Simulation summary

Calculations on Ba3Ag2Zn2Sb4 (P-3m1) with r2SCAN+rVV10 yield a ΔH_f of -0.77 eV/atom.

With r2SCAN+U, we obtain for FeOs2O6 (P4_2/mnm) a highest magnetic moment on any atom of 3.88 μ_B, a J_s of 0.00 T, a modulus of the electron spin polarization P(E_F) of 0.0 % and an energy of the lowest non-ferromagnetic order relative to the ferromagnetic state of -65 meV per magnetic atom.

Calculations on SrCeN2 (R3m) with r²SCAN yield a ΔH_f of -1.32 eV/atom.

With r²SCAN, we obtain for La2O2(SO4) (I-42m) a net magnetization of 0.00 μB/atom.

Calculations on Tm2Yb5O8 (R-3m) with r²SCAN yield a ΔH_f of -3.40 eV/atom.

With r2SCAN+rVV10, we obtain for LiCu3O4 (C2/m) a ΔH_f of -0.99 eV/atom.

Calculations on CuGaI4 (I-4) with GGA-PBE yield a density of 4.28 g/cm^3 and a cohesive energy per atom of 2.31 eV/atom.

With evGW0 from r2SCAN, we obtain for Ba2MgB6O12 (R-3m) a minimum direct band gap (evGW0) of 9.11 eV.

With r2SCAN+U, we obtain for Mn2WF7 (P-1) a net magnetization of 0.00 μB/atom.

With r²SCAN, we obtain for RbPbVO4 (P21/m) a volume per atom of 20.8 Å³ per atom.

With r²SCAN, we obtain for TbCuSn (P6_3mc) a density of 8.77 g/cm^3, an E_hull (compound itself excluded from the hull) of -78 meV/atom and a DOS at the Fermi level of 0.12 per eV per atom.

With r²SCAN, we obtain for YAgGe (P63mc) a modulus of rigidity of 49 GPa and a modulus of elasticity in tension of 125 GPa.